DFT results

Pa(101) on a SrCaSi(101) substrate, fit 3
functional: r²SCAN+rVV10 with HSE06 band edges
remark: this method failed a lab check: a barrier's change between two metals on one substrate
Schottky barrier to the conduction band: 0.0198 eV
Schottky barrier to the valence band: 0.822 eV

P6/mmm AlB2(10-12) on P212121 As2O5(100)
functional: r²SCAN+rVV10 with HSE06 band edges
remark: this method failed a lab check: a barrier's change between two metals on one substrate
Schottky barrier to the conduction band: 0.0568 eV
Schottky barrier to the valence band: 3.73 eV

YCo5(10-10) on a CaPdF6(01-12) substrate
functional: r²SCAN+rVV10 with HSE06 band edges
remark: this method failed a lab check: a barrier's change between two metals on one substrate
Schottky barrier to the conduction band: 1.06 eV
Schottky barrier to the valence band: 3.38 eV

P63/mmc CrSb(10-10) on Pnma Nd2S3(101)
functional: r²SCAN+rVV10 with HSE06 band edges
remark: this method failed a lab check: a barrier's change between two metals on one substrate; 4f levels left out
Schottky barrier to the conduction band: 0.303 eV
Schottky barrier to the valence band: 1.13 eV

TiAlN2(001) [rock salt (100)] on an AlInAs2(001) [zincblende (100)] substrate
functional: r²SCAN+rVV10 with HSE06 band edges
remark: this method failed a lab check: a barrier's change between two metals on one substrate
Schottky barrier to the conduction band: 0.580 eV
Schottky barrier to the valence band: 0.818 eV

NbIr3(111) on a rhombohedral MoS2(0001) substrate
functional: r²SCAN+rVV10 with HSE06 band edges
remark: this method failed a lab check: a barrier's change between two metals on one substrate
Schottky barrier to the conduction band: 0.489 eV
Schottky barrier to the valence band: 0.922 eV

TaN(10-10) [P-6m2] on a KAs(001) substrate
functional: r²SCAN+rVV10 with HSE06 band edges
remark: this method failed a lab check: a barrier's change between two metals on one substrate
Schottky barrier to the conduction band: 1.25 eV
Schottky barrier to the valence band: 0.0986 eV

TiAl3(001) on a Ba2ZnO3(001) substrate
functional: r²SCAN+rVV10 with HSE06 band edges
remark: this method failed a lab check: a barrier's change between two metals on one substrate
Schottky barrier to the conduction band: 1.02 eV
Schottky barrier to the valence band: 3.45 eV

interface between Mo and Si(111)
functional: r²SCAN with HSE06 band edges
remark: this method failed a lab check: a barrier's change between two contacts on one III–V crystal; this method failed a lab check: a barrier's change between two nitrides or other such compounds on Si or Ge
Schottky barrier to the conduction band: 0.465 eV
Schottky barrier to the valence band: 0.654 eV
experiment: Mo on Si: Schottky barrier for electrons = 0.68 eV (single crystal, (111) face, n-type, I-V), Schottky barrier for holes = 0.42 eV (300 K, p-type, approximate)

In(101) on a rhombohedral MoS2(0001) substrate
functional: r²SCAN+rVV10 with HSE06 band edges
remark: this method failed a lab check: a barrier's change between two metals on one substrate
Schottky barrier to the conduction band: 0.364 eV
Schottky barrier to the valence band: 1.05 eV

Al(111) on a BaSnF6(11-20) substrate
functional: r²SCAN+rVV10 with HSE06 band edges
remark: this method failed a lab check: a barrier's change between two metals on one substrate
Schottky barrier to the conduction band: 0.340 eV
Schottky barrier to the valence band: 7.41 eV

Pa-3 PdAs2(100) on I-4 ZnGa2Te4(100)
functional: r²SCAN+rVV10 with HSE06 band edges
remark: this method failed a lab check: a barrier's change between two metals on one substrate
Schottky barrier to the conduction band: 1.04 eV
Schottky barrier to the valence band: 0.504 eV

Ni3Ge(111) on a SiO2(101) [I-42d] substrate
functional: r²SCAN+rVV10 with HSE06 band edges
remark: this method failed a lab check: a barrier's change between two metals on one substrate
Schottky barrier to the conduction band: 3.66 eV
Schottky barrier to the valence band: 4.16 eV

Fm-3m TiN(100) on I4/mmm Rb2HgO2(001), fit 2
functional: r²SCAN+rVV10 with HSE06 band edges
remark: this method failed a lab check: a barrier's change between two metals on one substrate
Schottky barrier to the conduction band: 0.193 eV
Schottky barrier to the valence band: 3.20 eV

AuSn4(001) on a Bi2O2Se(112) substrate
functional: r²SCAN+rVV10 with HSE06 band edges
remark: this method failed a lab check: a barrier's change between two metals on one substrate
Schottky barrier to the conduction band: -0.570 eV
Schottky barrier to the valence band: 1.52 eV

TiSi(110) on a rhombohedral GeTe(11-20) substrate
functional: r²SCAN+rVV10 with HSE06 band edges
remark: this method failed a lab check: a barrier's change between two metals on one substrate
Schottky barrier to the conduction band: 0.760 eV

Sb(0001) on MgO(001) (rock salt structure)
functional: r²SCAN+rVV10 with HSE06 band edges
Schottky barrier to the conduction band: 4.48 eV

fluorite-type CaF2(110)/Fe(110) interface
functional: r²SCAN+rVV10 with HSE06 band edges
Schottky barrier to the conduction band: 3.84 eV

tetragonal MoO2(100) on a MgPdF6(01-12) substrate
functional: r²SCAN+rVV10 with HSE06 band edges
remark: this method failed a lab check: a barrier's change between two metals on one substrate
Schottky barrier to the conduction band: 1.22 eV
Schottky barrier to the valence band: 3.02 eV

Pb(100) on a CaO(100) substrate
functional: r²SCAN+rVV10 with HSE06 band edges
remark: this method failed a lab check: a barrier's change between two metals on one substrate
Schottky barrier to the conduction band: 2.32 eV
Schottky barrier to the valence band: 2.99 eV

Cr3Si on ZnS(001)
functional: r²SCAN with HSE06 band edges
remark: this method failed a lab check: a barrier's change between two contacts on one III–V crystal; this method failed a lab check: a barrier's change between two nitrides or other such compounds on Si or Ge
Schottky barrier to the conduction band: 0.863 eV
Schottky barrier to the valence band: 2.50 eV

Ca(110) on a Ca3GeO(121) substrate
functional: r²SCAN+rVV10 with HSE06 band edges
remark: this method failed a lab check: a barrier's change between two metals on one substrate
Schottky barrier to the conduction band: 0.364 eV
Schottky barrier to the valence band: 0.245 eV

monolayer ZrSe3 supported on Ca2N
functional: r²SCAN+rVV10 with HSE06 band edges
remark: the sheet didn't stay whole; this method failed a lab check: a barrier's change between two contacts, against spectra
Schottky barrier to the conduction band: 0.205 eV
Schottky barrier to the valence band: 1.02 eV

Au(111) on an YF3(010) substrate
functional: r²SCAN+rVV10 with HSE06 band edges
remark: this method failed a lab check: a barrier's change between two metals on one substrate
Schottky barrier to the conduction band: 4.34 eV
Schottky barrier to the valence band: 5.98 eV